Simulation summary

crystal & symmetry & system & method & result \\
\hline
HfZrTi$_4$N$_6$ (hafnium zirconium titanium nitride) & P3m1, trigonal & neutral nitrogen monovacancy (site 5 of 6), 48-atom host supercell & r²SCAN & mean density of states in a window of roughly ±0.4 eV centred on E$_F$ 0.388 states/eV per atom \\
In$_7$As$_3$Sb$_4$ & Cm, monoclinic & neutral indium monovacancy (site 4 of 7), 42-atom simulation cell, with respect to the elemental phases & r²SCAN & formation energy E$_f$ 2.53 eV \\